Simulation summary

## NiB (space group Cmcm), (010) surface, slab: large
r2SCAN results
adsorption energy of H by r2SCAN: -0.06 eV
adsorption energy of CH3 by r2SCAN: 0.85 eV
adsorption energy of H less that of CH3 by r2SCAN: -0.91 eV

## Ni2PtCu2Al5 (space group R-3m)
r2SCAN results
adsorption energy of H by r2SCAN: -0.15 eV
adsorption energy of CH3 by r2SCAN: 0.83 eV
adsorption energy of H less that of CH3 by r2SCAN: -0.98 eV

## Pt4ZnGa4Si3 (space group P-43m), (111) facet, slab: large
r2SCAN results
adsorption energy of H by r2SCAN: -0.42 eV
adsorption energy of CO by r2SCAN: -0.77 eV
adsorption energy of H less that of CO by r2SCAN: 0.35 eV

## ScTiN2 (space group P4/nmm), slab: large
r2SCAN results
adsorption energy of H by r2SCAN: 0.16 eV

## MoGeSi (space group P4/nmm), (001) facet, slab: large
r2SCAN results
adsorption energy of H by r2SCAN: -0.11 eV
adsorption energy of Cl by r2SCAN: -0.78 eV
adsorption energy of H less that of Cl by r2SCAN: 0.67 eV

## NbB (space group I41/amd), (001) facet, slab: large
r2SCAN results
adsorption energy of H by r2SCAN: -1.00 eV
adsorption energy of N by r2SCAN: -3.05 eV
adsorption energy of H less that of N by r2SCAN: 2.05 eV

## Cu2As2TeSe (space group Pmn21), (010) facet, slab: large
r2SCAN results
adsorption energy of H by r2SCAN: 0.63 eV

## Co4Ga3Ge (space group Im-3m), (110) facet, slab: large
r2SCAN results
adsorption energy of H by r2SCAN: -0.39 eV
adsorption energy of CH3 by r2SCAN: 0.80 eV
adsorption energy of H less that of CH3 by r2SCAN: -1.19 eV

## MgRh2IrGaGe (space group Pnma), (001) facet
r2SCAN results
adsorption energy of H by r2SCAN: -0.87 eV
adsorption energy of OH by r2SCAN: -0.29 eV
adsorption energy of H less that of OH by r2SCAN: -0.58 eV

## Ti8Ir4PtAu3Zn2 (space group Cmmm), (010) facet
r2SCAN results
adsorption energy of H by r2SCAN: 0.11 eV
adsorption energy of OH by r2SCAN: -0.26 eV
adsorption energy of H less that of OH by r2SCAN: 0.37 eV

## CuZnSe2 (space group R3m), (01-18) facet, slab: large
r2SCAN results
adsorption energy of H by r2SCAN: -0.33 eV
adsorption energy of CO by r2SCAN: -0.70 eV
adsorption energy of H less that of CO by r2SCAN: 0.37 eV

## Cu3Ga (space group Fm-3m), (110) facet
r2SCAN results
adsorption energy of H by r2SCAN: -0.34 eV
adsorption energy of S by r2SCAN: -1.34 eV
adsorption energy of H less that of S by r2SCAN: 1.00 eV

## Sr2LaV2O7 (space group P4bm), (001) facet
r2SCAN results
adsorption energy of H by r2SCAN: 0.26 eV

## Ni3Sn4 (space group C2/m), (001) surface
r2SCAN results
adsorption energy of H by r2SCAN: -0.18 eV
adsorption energy of CO by r2SCAN: -1.57 eV
adsorption energy of H less that of CO by r2SCAN: 1.39 eV

## Ni6TlInN2 (space group Fm-3m), (100) facet, slab: large
r2SCAN results
adsorption energy of H by r2SCAN: -0.34 eV

## Ta5Nb2Te (space group Pmmm), (100) surface
r2SCAN results
adsorption energy of H by r2SCAN: -1.08 eV
adsorption energy of Cl by r2SCAN: -2.56 eV
adsorption energy of H less that of Cl by r2SCAN: 1.48 eV

## CoTi2S4 (space group P-3m1), (0001) facet, slab: large
r2SCAN results
adsorption energy of H by r2SCAN: 0.46 eV
adsorption energy of OH by r2SCAN: 0.06 eV
adsorption energy of H less that of OH by r2SCAN: 0.40 eV

## Pt2B (space group P-3m1), (01-11) facet, slab: large
r2SCAN results
adsorption energy of H by r2SCAN: -0.41 eV

## Mg3Rh2Pd2Bi (space group P4/nmm), (001) surface
r2SCAN results
adsorption energy of H by r2SCAN: -0.65 eV

## Fe2Ge2Si (space group P4/mmm), (001) facet, slab: large
r2SCAN results
adsorption energy of H by r2SCAN: -0.40 eV

## Hf8Ti20Nb4CuC20S16 (space group P3m1), (0001) surface, slab: large
r2SCAN results
adsorption energy of H by r2SCAN: 0.27 eV
adsorption energy of OH by r2SCAN: 0.83 eV
adsorption energy of H less that of OH by r2SCAN: -0.57 eV

## Pt2GeSi (space group Pmn21)
r2SCAN results
adsorption energy of H by r2SCAN: -0.78 eV

## CuTl2Pb2 (space group P4bm), (001) facet, slab: large
r2SCAN results
adsorption energy of H by r2SCAN: 0.49 eV

## Rh4Ga2Al3 (space group I4/mmm), (001) surface, slab: large
r2SCAN results
adsorption energy of H by r2SCAN: -0.78 eV